* NaCuSb [F-43m]: r2SCAN meta-GGA ratio of the two largest principal plasma energies (smaller/larger) 1
* Li3Au3GeBi2 [Imm2, no. 44]: r2SCAN meta-GGA ratio of the two largest principal plasma energies (smaller/larger) 0.87
* O3-type NaTiS2: r2SCAN meta-GGA ratio of the two largest principal plasma energies (smaller/larger) 1, imaginary part of the interband dielectric function averaged over 800–2500 nm 5.0, volume-normalized absorption cross-section of a small spherical particle in water, averaged over λ = 700–1350 nm 11.8 μm² per μm³, volume-normalized absorption cross-section of a small spherical particle in water, averaged over λ = 400–700 nm 3.9 μm² per μm³
* 1H-CaAlSi [P-6m2]: r2SCAN meta-GGA ratio of the two largest principal plasma energies (smaller/larger) 1
* BaZnPb [P63/mmc, no. 194]: r2SCAN meta-GGA (remark: only rough, in a semimetal) ratio of the two largest principal plasma energies (smaller/larger) 1
* Ti2Pd3Pt3 [P63/mmc], wavelength: 633, thickness: 10: r2SCAN meta-GGA ratio of the two largest principal plasma energies (smaller/larger) 1, reflectivity R(λ = 633 nm) 64 %, quasi-static Q_LSPR (−ε1/ε2) at 633 nm 0.00, lightness in CIE L*a*b* colour space 85, CIELAB a* -1, b* 2
* Cs3Pt2Ge2Br [Cmcm, no. 63], wavelength: 633, thickness: 10: r2SCAN+rVV10 ratio of the two largest principal plasma energies (smaller/larger) 0.12, quasi-static Q_LSPR (−ε1/ε2) at 633 nm 0.00, hyperbolic bandwidth 1.65 eV
* Ca4NiAu [Pmc21, no. 26]: r2SCAN meta-GGA ratio of the two largest principal plasma energies (smaller/larger) 0.94, imaginary part of the interband dielectric function averaged over 800–2500 nm 32.9, volume-normalized absorption cross-section of a small spherical particle in water, averaged over λ = 700–1350 nm 7.3 μm² per μm³, volume-normalized absorption cross-section of a small spherical particle in water, averaged over λ = 400–700 nm 41.6 μm² per μm³